First-principles data

We ran DD-PBE0 on HSE06 geometries on an Ag interstitial in alpha-quartz silica (charge 0, spin 1/2, about C2 symmetry, nucleus: O with 2 Si at 1.62 Å, 4.57 Å from the atom with the most spin, mean of 2 alike) (remark: this charge is never the stable one) and found that its isotropic ¹⁷O HFCC is -4.58 MHz, its b(¹⁷O) in A∥ = a + 2b is -0.98 MHz, its e²qQ/h for ¹⁷O is -4.89 MHz and its site spin magnetisation (Voronoi-cell integration) is 0.006 electrons.

When the complex formed by Al on the Hf site and N on the O site in baddeleyite-type hafnia (charge +1, spin 1/2, on the O site with 3 Hf at a mean 2.08 Å, about C1 symmetry, nucleus: O with 1 Al at 1.87 Å and 2 Hf at 2.07 to 2.10 Å, 2.47 Å from the atom with the most spin) is calculated with PBEsol on HSE06 geometries (remark: this charge is never the stable one), the isotropic ¹⁷O HFCC is -18.9 MHz, the b(¹⁷O) in A∥ = a + 2b is -6.01 MHz, the e²qQ/h for ¹⁷O is -1.51 MHz and the site spin magnetisation (Voronoi-cell integration) is 0.039 electrons.